{"formula": "rhombohedral antimony selenide", "case": "electrons as charge carriers", "xc": "HSE06 with spin–orbit coupling", "Seebeck coefficient S at T = 900 K and doping concentration 1e+18 cm⁻³ [μV/K]": -32}
{"formula": "SrO2", "sg": "C2/c", "case": "holes", "xc": "HSE06 with spin–orbit coupling", "Seebeck coefficient S at T = 900 K and doping concentration 1e+18 cm⁻³ [μV/K]": 902, "Seebeck coefficient S at T = 900 K and doping concentration 1e+19 cm⁻³ [μV/K]": 704, "Seebeck coefficient S at T = 900 K and doping concentration 1e+20 cm⁻³ [μV/K]": 505, "Seebeck coefficient S at T = 900 K and doping concentration 1e+21 cm⁻³ [μV/K]": 308}
{"formula": "CdC7H2O6·3H2O", "sg": "P1, No. 1", "case": "free holes", "xc": "HSE06 with spin–orbit coupling", "Seebeck coefficient S at T = 900 K and doping concentration 1e+18 cm⁻³ [μV/K]": 812, "Seebeck coefficient S at T = 900 K and doping concentration 1e+19 cm⁻³ [μV/K]": 613, "Seebeck coefficient S at T = 900 K and doping concentration 1e+20 cm⁻³ [μV/K]": 415, "Seebeck coefficient S at T = 900 K and doping concentration 1e+21 cm⁻³ [μV/K]": 220}
{"formula": "Bi4Te3S3", "sg": "R3m, No. 160", "case": "free holes", "xc": "HSE06 with spin–orbit coupling", "Seebeck coefficient S at T = 900 K and doping concentration 1e+18 cm⁻³ [μV/K]": -15, "Seebeck coefficient S at T = 900 K and doping concentration 1e+19 cm⁻³ [μV/K]": 7}